First-principles data

With r2SCAN+rVV10, we obtain for monoclinic C₁₂H₁₀CuN₆S₂ (space group C2/c) a computed bandgap of 0.99 eV.
Calculations on monoclinic Cs₂Cd₂Te₂Se (space group C2/m) with HSE06 yield a computed bandgap of 2.27 eV.
Calculations on CsNaPaS3 (space group P21/m) with r2SCAN+rVV10 yield a cell volume per atom of 31.1 Å3/atom.
With r2SCAN+U, we obtain for tetragonal BiMnCrO₆ (space group P4₂nm) a closest Mn–O contact distance of 1.89 Å, a closest Cr–O contact distance of 1.97 Å and a closest Bi–O contact distance of 2.09 Å.